Within r²SCAN, a neutral vacancy on the Ti sublattice in a sheet of Hf₂S₆Ti (supercell size: 36 atoms) (remark: doubtful) is found to have an electron work function of 6.78 eV.

Within vdW-DF-C09, the neutral Ba self-interstitial in BaGa₂Pd₂Sr (space group P3̄m1, trigonal) (supercell size: 24 atoms, reference: pure elements) (remark: doubtful: it includes the strain energy of another functional's geometry) is found to have a formation enthalpy of 1.44 eV.

Within r²SCAN, a (1 1 0)-oriented surface of ordered Mg₀.₅Zn₀.₅Sc (space group P4/mmm, tetragonal) (4.7 Å thick film) is found to have a mean nearest-neighbour (NN) spacing of 2.845 Å, a distance between the top and bottom atomic planes of the slab of 2.664 Å and a shortest interatomic distance d_min of 2.794 Å.

A neutral Ga vacancy in BaSrGa4O8 (space group P-31m) (42-atom cell) was studied in HSE, where its calculated widest DOS gap near the Fermi level E_F equals 2.650 eV, its calculated highest occupied to lowest unoccupied eigenvalue gap equals 0.381 eV, its net magnetic moment of the simulation cell (spin only) equals 3 Bohr magnetons and its largest local magnetic moment (spin contribution) equals 0.733 Bohr magnetons.

Within HSE, a (112̄0)-oriented surface of scandium monoantimonide (ScSb) (space group P6₃/mmc, hexagonal) (4.1 Å thick film) is found to have a calculated lowest direct bandgap of 1.402 eV.

Within HSE, Au₂ORb₄ (space group C2/m, monoclinic) is found to have a volume per atom of 34.8 Å^3/atom.

In replacing Ga in beta-CoGa (sublattice concentration 1/16) was studied in GGA-PBEsol, where its density of electronic states g(E) within roughly 0.4 eV on either side of the Fermi level equals 0.633 states/eV per atom.

A (1 1 0)-oriented surface of BaCa₂Sn (space group Cmcm, orthorhombic) (9.5 Å thick film) was studied in GGA-PBEsol, where its density of electronic states g(E) within roughly 0.2 eV on either side of the Fermi level equals 1.010 states/eV per atom.

BaIrNiSi₂ (space group I4̄m2, tetragonal) was studied in r²SCAN, where its density of electronic states g(E) within roughly 0.2 eV on either side of the Fermi level equals 0.490 states/eV per atom.

The (110) surface of ScZr3Cu4 (space group P4/mmm) (9.1 Å film) was studied in HSE, where its calculated bandgap equals 0.00 eV.

A (112̄0)-oriented surface of BeHgS₂ (space group R3m, rhombohedral) (9.3 Å thick film) was studied in HSE12, where its ionization potential (IP) equals 6.42 eV.

A neutral Au-on-Bi antisite in Au7Bi (space group Fm-3m) (32-atom cell) was studied in r²SCAN, where its average displacement of first-nearest-neighbor atoms away from the defect site equals -0.072 Å and its maximum host-atom displacement equals 0.072 Å.

The (11-20) surface of TlCrVI6 (space group P312) (3.5 Å film) was studied in TASK, where its largest local magnetic moment (spin contribution) equals 3.964 Bohr magnetons.

A (112̄0)-oriented surface of In₂SSc₂ (space group R3̄m, rhombohedral) (5.2 Å thick film) was studied in DFT-LDA, where its density of electronic states g(E) within roughly 0.2 eV on either side of the Fermi level equals 0.954 states/eV per atom.

Sr2ZnWO6 (space group I4/m) was studied in r²SCAN, where its lattice constant a equals 5.575 Å and its c-axis lattice parameter equals 8.031 Å.

Within GGA-PBEsol, Co replacing In in alpha-copper indium selenide (sublattice concentration 1/10) is found to have a net magnetic moment of the simulation cell (spin only) of 1.948 Bohr magnetons and a largest local magnetic moment (spin contribution) of 1.755 Bohr magnetons.